Simulation summary

Formula	Space group	Case	Functional	Remark	Result
beta-Si3N4	-	H–Ge complex (H_i–Ge_Si), charge 0, spin 1/2, about Cs symmetry, nucleus: N with 2 Si at 1.72 Å and 1 Ge at 1.85 Å, 1.85 Å from the atom with the most spin	PBEsol on HSE06 geometries	this charge is never the stable one	isotropic ¹⁴N hyperfine coupling a 9.75 MHz; axial ¹⁴N hyperfine coupling b (A∥ = a + 2b) 7.67 MHz; quadrupole coupling eQVzz/h of ¹⁴N -1.79 MHz; net spin on the atom (in its Voronoi cell) 0.140 electrons
ordered Hf0.5Zr0.5O2	#7	N dopant on an O site (N_O), polar orthorhombic phase, Hf and Zr in alternate (001) planes, charge 0, spin 1/2, on the O site with 2 Hf and 1 Zr at a mean 2.11 Å, about C1 symmetry, nucleus: N with 2 Hf at 2.10 to 2.18 Å and 1 Zr at 2.20 Å, part of the defect and with the most spin	DD-PBE0 on HSE06 geometries	this charge is never the stable one	isotropic ¹⁴N hyperfine coupling a 17.5 MHz; axial ¹⁴N hyperfine coupling b (A∥ = a + 2b) 36.6 MHz; quadrupole coupling eQVzz/h of ¹⁴N 6.05 MHz; net spin on the atom (in its Voronoi cell) 0.832 electrons
AlN	-	Si dopant on a N site (Si_N), charge 0, spin 1/2, about C1 symmetry, nucleus: N with 4 Al at 1.88 to 1.91 Å, 3.13 Å from the atom with the most spin, mean of 2 alike	DD-PBE0 on HSE06 geometries	-	isotropic ¹⁴N hyperfine coupling a 13.5 MHz; axial ¹⁴N hyperfine coupling b (A∥ = a + 2b) 3.82 MHz; quadrupole coupling eQVzz/h of ¹⁴N 0.27 MHz; net spin on the atom (in its Voronoi cell) 0.073 electrons
sapphire (Al2O3)	-	N–N complex (N_O–N_O), charge -1, spin 1/2, about C1 symmetry, nucleus: N with 4 Al at 1.84 to 1.99 Å, part of the defect, 2.61 Å from the atom with the most spin	PBEsol on HSE06 geometries	-	isotropic ¹⁴N hyperfine coupling a 14.7 MHz; axial ¹⁴N hyperfine coupling b (A∥ = a + 2b) 14.6 MHz; quadrupole coupling eQVzz/h of ¹⁴N 2.51 MHz; net spin on the atom (in its Voronoi cell) 0.295 electrons
GaN	-	Ga vacancy (V_Ga), charge -2, spin 1/2, about Cs symmetry, nucleus: N with 3 Ga at 1.92 to 1.93 Å, with the most spin	HSE06 hybrid DFT	-	isotropic ¹⁴N hyperfine coupling a 38.2 MHz; axial ¹⁴N hyperfine coupling b (A∥ = a + 2b) 38.7 MHz; quadrupole coupling eQVzz/h of ¹⁴N 4.13 MHz; field-gradient asymmetry η 0.04; net spin on the atom (in its Voronoi cell) 0.851 electrons; net s spin on the atom (in its PAW sphere) 0.024 electrons
Si2N2O	Cmc21	Sn on Si's site, charge -1, spin 1/2, about C1 symmetry, nucleus: N with 2 Si at 1.68 to 1.69 Å and 1 Sn at 2.11 Å, 2.11 Å from the atom with the most spin	PBEsol on HSE06 geometries	this charge is never the stable one	isotropic ¹⁴N hyperfine coupling a 8.98 MHz; axial ¹⁴N hyperfine coupling b (A∥ = a + 2b) 0.78 MHz; quadrupole coupling eQVzz/h of ¹⁴N -2.07 MHz; net spin on the atom (in its Voronoi cell) 0.017 electrons
bixbyite In2O3	#206	N in an interstitial position (N_i), charge +1, spin 1, about C1 symmetry, nucleus: N with 1 O at 1.25 Å and 3 In at 2.25 to 2.42 Å, part of the defect and with the most spin	HSE06 hybrid DFT	-	isotropic ¹⁴N hyperfine coupling a 17.4 MHz; axial ¹⁴N hyperfine coupling b (A∥ = a + 2b) -16.3 MHz; quadrupole coupling eQVzz/h of ¹⁴N 1.78 MHz; field-gradient asymmetry η 0.39; net spin on the atom (in its Voronoi cell) 1.130 electrons; net s spin on the atom (in its PAW sphere) 0.026 electrons
α-quartz SiO2	#154	N–Al complex (N_O–Al_Si), charge 0, spin 1, about C1 symmetry, nucleus: N with 1 Si at 1.77 Å and 1 Al at 1.93 Å, part of the defect and with the most spin	DD-PBE0 on HSE06 geometries	-	isotropic ¹⁴N hyperfine coupling a 26.8 MHz; axial ¹⁴N hyperfine coupling b (A∥ = a + 2b) -22.4 MHz; quadrupole coupling eQVzz/h of ¹⁴N -5.44 MHz; net spin on the atom (in its Voronoi cell) 1.847 electrons